Calculated properties

crystal	system	theory	remark	atomic charge of Si from Bader analysis [e]	total Bader charge of the ligands [e]	outward displacement of the Si atom [Å]	shortest bond distance from the Si atom to the surface [Å]	CN of Si to the surface (remaining bonds, excluding ligands)
amorphous SiO2 at a free-OH density of 1.4 nm⁻²	top Si atom (originally bonded to 4 O) carrying 4 HCOO (the surface has 4 H on its O atoms), 1.45 nm² cell	r²SCAN+rVV10	a state may be metastable; another bridge of the slab opens too; one patch of a glass that a learned potential made; the site is in a strained three-membered ring; the surface is metastable, as it has a lower form	3.36	-3.41	1.30	1.73	1